Calculated properties

α-cristobalite SiO₂(101) with 4.9 Q3 silanols (single Si-OH) per nm², reaction O-Hf(C5H5)(NMe2)(OH)* + H2O → O-Hf(C5H5)(OH)2* + HNMe2 (co-reactant's ligand exchange; following O-H* + HfCp(NMe2)3 → O-Hf(C5H5)(NMe2)2* + HNMe2 and then O-Hf(C5H5)(NMe2)2* + H2O → O-Hf(C5H5)(NMe2)(OH)* + HNMe2; the grafted Hf is bonded to one O of the surface), periodic surface cell, 1.63 nm² by r²SCAN+rVV10 -> lower bound on the imaginary mode frequency at the first-order saddle point 128 cm-1